First-principles data

* rutile germania [P42/mnm], Ge-site Ru (RuGe), charge +1, spin 3/2, about D2h symmetry, nucleus: Ge with 6 O at 1.87 to 1.95 Å, 3.48 Å from the atom with the most spin, mean of 4 alike: DD-PBE0 on HSE06 geometries (remark: the isotropic part lacks core polarization) isotropic ⁷³Ge hyperfine coupling a -0.49 MHz, axial ⁷³Ge hyperfine coupling b (A∥ = a + 2b) -0.12 MHz
* Dy2O3 [Ia-3], interstitial Cl: DD-RSH-CAM (remark: this charge state isn't settled) distance from the Cl atom to its nearest neighbour, O (charge +3) 1.56 Å, distance from the Cl atom to its nearest neighbour, O (charge +2) 1.64 Å
* saddle point for the gas-phase WBr4I + HI → WBr3I2 + HBr protonolysis reaction, doublet PES: ωB97X-D3(BJ) W-Br distance (breaking bond) 2.65 Å, W-Br Mayer bond order (breaking bond) 0.65, H-I distance (breaking bond) 1.85 Å, H-I Mayer bond order (breaking bond) 0.52, W-I distance (forming bond) 2.85 Å, W-I Mayer bond order (forming bond) 0.65
* zinc-blende indium phosphide, In antisite on the P site (InP), total magnetization (μB): 0 for q = +4, 1 for q = +3: HSE06 + one-dimensional multiphonon theory (remark: one charge is never the lowest (negative U); the carrier changes its orbital on the way; such values missed their lab check badly, and real capture can be far faster) direct multiphonon capture cross-section at 300 K (hole capture at charge +3) 3.2e-18 cm², direct multiphonon capture cross-section at 150 K (hole capture at charge +3) 2.7e-19 cm², direct multiphonon capture cross-section at 450 K (hole capture at charge +3) 8.8e-18 cm², direct multiphonon capture coefficient at 300 K (hole capture at charge +3) 4.6e-11 cm³/s, activation energy of the capture cross-section near 300 K (hole capture at charge +3) 0.07 eV
* triclinic ordered GeSe0.25S0.75 [P-1], Ge-site W (WGe), atomically ordered alloy, substitution at the 2i Wyckoff site, 3 neighbouring S atoms, average site–S distance 2.44 Å: HSE06 emission width at 300 K (electron capture at charge +1) 0.28 eV
* α-cristobalite SiO2(101) with 4.9 single silanols per nm², reaction O-H* + Si2Cl6 + H2O → O-Si(SiCl3)Cl2* + HCl + H2O (first ligand exchange; SiCl3 = trichlorosilyl), 1.63 nm² cell: HSE06-D3(BJ)//r2SCAN+rVV10 calculated gap of the thin slab with its surface states (before the step) 7.75 eV, highest occupied level of the slab (before the step, relative to vacuum) -9.20 eV, lowest unoccupied level of the slab (before the step, relative to vacuum) -1.44 eV, calculated gap of the thin slab with its surface states (after the step, with any gaseous product gone) 6.90 eV, highest occupied level of the slab (after the step, with any gaseous product gone, relative to vacuum) -8.40 eV, lowest unoccupied level of the slab (after the step, with any gaseous product gone, relative to vacuum) -1.50 eV
* monoclinic zirconium dioxide [P21/c], Zr-site Al adjacent to Zr-site Si (AlZr–SiZr), charge -1, atom: Al with 6 O at 1.86 to 2.00 Å, part of the defect: HSE06 ΔSCF on r2SCAN geometries (remark: such values missed their lab check, which had only other elements) core-level Al 2p binding-energy shift (relative to Al on Zr's site at charge -1) -0.21 eV
* amorphous In-Ga-Zn oxide (In:Ga:Zn = 5:1:3), O atom (bonded to 2 In, 1 Ga and 1 Zn; 3.53 Å from the defect) at interstitial H (charge +1; as a hydroxyl; nearest metals In at 2.5 Å, Ga at 2.5 Å, Zn at 2.9 Å, In at 2.9 Å and In at 3.1 Å): r2SCAN (remark: such values missed their lab check; a learned potential made the glass; includes a lasting rearrangement of the glass) quadrupole coupling C_Q of ¹⁷O -3.02 MHz, field-gradient asymmetry η 0.74
* amorphous InGaZnO_x (In/Ga/Zn molar ratio 4/1/1), O atom (bonded to 1 In, 1 Ga and 1 Zn; 3.41 Å from the defect) at an O vacancy (charge 0; the missing O was bonded to 2 In and 1 Ga; nearest metals Ga at 1.6 Å, In at 1.8 Å, In at 2.5 Å, In at 3.3 Å and In at 3.5 Å): LAK on r2SCAN geometries (remark: such values missed their lab check; a learned potential made the glass) quadrupole coupling C_Q of ¹⁷O 4.38 MHz
* h-boron nitride, B-site Al adjacent to a N antisite on the B site (AlB–NB), at the measured lattice, charge -1, spin 1/2, about C1 symmetry, nucleus: N with 3 N at 1.42 to 1.48 Å, part of the defect, 4.41 Å from the atom with the most spin: r2SCAN on HSE06 geometries (remark: this charge is never the stable one; a lower, rearranged state exists) quadrupole coupling eQVzz/h of ¹⁴N -7.94 MHz, net spin on the atom (in its Voronoi cell) 0.000 electrons
* wurtzite gallium nitride, Ga-site B adjacent to a native N interstitial (B_Ga–N_i), charge +2, Cs symmetry, local vibrational mode: the 9th highest of 11, in a phonon gap: r2SCAN angle of the motion from the c axis (for the defect's N) 9 degrees
* gaseous Si(OMe)3(OCH2CF3), name: trimethoxy(2,2,2-trifluoroethoxy)silane: G0W0@ωB97X-D3(BJ)//ωB97X-D3(BJ) binding energy of occupied level 1 (counted from the highest, with levels of like energy grouped) 11.1 eV, binding energy of occupied level 2 (counted from the highest, with levels of like energy grouped) 11.5 eV, binding energy of occupied level 3 (counted from the highest, with levels of like energy grouped) 11.8 eV, binding energy of occupied level 4 (counted from the highest, with levels of like energy grouped) 12.1 eV, binding energy of occupied level 5 (counted from the highest, with levels of like energy grouped) 12.2 eV, binding energy of occupied level 6 (counted from the highest, with levels of like energy grouped) 12.6 eV
* near-interface Zn_Al in an a-Al2O3/a-InGaZnO4 stack, z = 0.9 Å into a-Al2O3 (z = 0 at interface 1), bonding neighbors: 4 O: HISS (remark: one site in one model; includes a wider rearrangement of the stack; involves a charge at which the stack's own anions bond to each other; not converged with the cell's size; the same calculation in HSE06 missed its lab check) effective correlation energy U (charge 0) -0.77 eV
* adsorbate-free Mo(110), band of the C-H stretch of CH3 bonded to Mo and Si (the 3rd highest in wavenumber of 3 such; one mode per cell) at the reacting site after the step SiHMe3 → SiMe3* + H*, A_cell = 1.1 nm²: r2SCAN+rVV10 (remark: not checked against measurements; the product may have lower forms) infrared intensity (per cell, field normal to the surface) 0.6 km/mol
* amorphous InGaZnO_x (In/Ga/Zn molar ratio 1/3/6), O atom (bonded to 2 In and 2 Zn at 2.03 to 2.20 Å), defect-free quenched configuration #5: HSE06 on r2SCAN geometries (remark: such values missed their lab check; a learned potential made the glass) quadrupole coupling C_Q of ¹⁷O -3.36 MHz
* zinc-blende CdTe [F-43m], F on Te's site, charge +1, C2v symmetry, local vibrational mode: the highest of 2, an asymmetric Cd-F-Cd stretch: PBEsol at r2SCAN's lattice harmonic wavenumber (64-site cell, one k-point) 325 cm-1
* 4H-silicon carbide, Si-site Mg adjacent to Si-site Mg (MgSi–MgSi), Si h site and Si k site, spin polarization 5 μB at q=+1, 4 μB at q=0, metastable atomic arrangement at q=0: r2SCAN + one-dimensional multiphonon theory with HSE06 coupling (remark: the spin is unsure; one charge would lose its carrier to a band; such values missed their lab check badly, and real capture can be far faster) direct multiphonon capture cross-section at 300 K (hole capture at charge 0) 1.1e-15 cm²
* clean Si(100) (p(2×2), buckled dimers), one impact of a neutral 50 eV Kr atom, normal incidence, impact parameters 1.79 Å to top-layer Si and 0.84 Å to Si at depth 1.4 Å, slab at 0 K, depth measured from the topmost host atom, positive inward: r2SCAN molecular dynamics (remark: one trajectory, not a mean) depth of the projectile (at 1.2 fs) -3.42 Å, depth of the projectile (at 7.3 fs) -2.77 Å, depth of the projectile (at 13.3 fs) -2.12 Å, depth of the projectile (at 19.5 fs) -1.47 Å, depth of the projectile (at 25.7 fs) -0.82 Å, depth of the projectile (at 32.3 fs) -0.18 Å
* α-aluminum oxide [R-3c], Al-site Ge adjacent to Al-site Zn (GeAl–ZnAl), charge +1, spin 1/2, about C1 symmetry, nucleus: O with 3 Al at 1.86 to 1.96 Å and 1 Zn at 2.08 Å, with the most spin: r2SCAN on HSE06 geometries (remark: in a test radical the isotropic part was over 25% off the all-electron value) isotropic ¹⁷O hyperfine coupling a -31.5 MHz, axial ¹⁷O hyperfine coupling b (A∥ = a + 2b) -30.3 MHz
* reduced-density amorphous InGaZnO4 (ρ = 5.53 g cm⁻³), Ga atom (neighbours O at 1.80, 1.82 and 1.86 Å; H at 1.69 Å; nearest metal Ga at 3.15 Å; 1.69 Å from the defect) at an O vacancy with one H 3.2 Å away (charge -1; as H on metal; the missing O was bonded to 3 In and 1 Ga; the metals nearest to the vacant site are Zn at 1.4 Å, In at 1.8 Å, In at 2.3 Å, Ga at 3.0 Å and Ga at 3.5 Å): r2SCAN (remark: not checked against measurements; a learned potential made the glass; metals trap two of the electrons, and in HSE06 such forms are almost never as stable as charge +1; includes a lasting rearrangement of the glass; without the cell's charged background, about 0.2 eV higher per unit of positive charge; with the core hole its sign may differ) initial-state Ga 1s binding-energy shift (relative to its element's mean in the defect-free film) 0.26 eV, initial-state Ga 1s binding-energy shift (relative to the same atom without the defect) 0.52 eV
* W substituting for Al at the coincidence interface of Al-terminated θ-CuAl2(001) with Ti(0001), replacing one Al atom 1.3 Å from the interface, one solute per 1.08 nm², 3:15 commensurate surface cells, twist angle 15°, in-plane strains of 0.1% and -3.6% in Ti: r2SCAN (remark: not checked against measurements; an idealized interface, with no sites tried inside the Ti; the partner has distorted; the host has moments that may be an artifact; the interface was relaxed in a higher electronic state) segregation energy from a substitutional site in bulk CuAl2 (negative if bound) -0.86 eV
* an O vacancy near the interface of amorphous SiO2 on β-Ga2O3(-201), 3.8 Å into the β-Ga2O3 from interface 2, at a site bonded to 3 Ga: HSE06 (remark: one site in one model; shallow levels aren't counted) stable charge with the Fermi level at the VBM of β-Ga2O3 2 e, stable charge with the Fermi level at the CBM of β-Ga2O3 0.00 e
* amorphous Ga-Zn-O with Ga:Zn = 2:1, O atom (neighbours Ga at 1.83 Å (which has 4 O), Ga at 1.84 Å (4 O), Zn at 1.94 Å (4 O); 2.25 Å from the defect) at an O vacancy (charge 0; the missing O was bonded to 2 Ga and 1 Zn; nearest metals Ga at 1.4 Å, Ga at 1.7 Å, Zn at 2.3 Å, Ga at 3.1 Å and Ga at 3.1 Å), spectral broadening 1 eV, measured ZnO peak used as the energy calibration standard: r2SCAN with half a core hole (remark: not checked against measurements; a learned potential made the glass) peak cross-section of the O K-edge absorption (1st of 2 peaks) 1.16 Mb, peak cross-section of the O K-edge absorption (2nd of 2 peaks) 0.52 Mb
* amorphous In-Ga-O with In:Ga = 2:1, O atom (bonded to 2 In and 2 Ga; 3.62 Å from the defect) at interstitial H (charge -1; as a hydroxyl; nearest metals In at 2.4 Å, Ga at 2.4 Å, In at 2.6 Å, In at 2.6 Å and In at 3.1 Å): r2SCAN (remark: not checked against measurements; a learned potential made the glass; metals trap two of the electrons, and in HSE06 such forms are almost never as stable as charge +1; includes a lasting rearrangement of the glass; without the cell's charged background, about 0.2 eV higher per unit of positive charge; with the core hole its sign may differ) initial-state O 1s binding-energy shift (relative to its element's mean in the defect-free film) 0.09 eV, initial-state O 1s binding-energy shift (relative to the same atom without the defect) -0.07 eV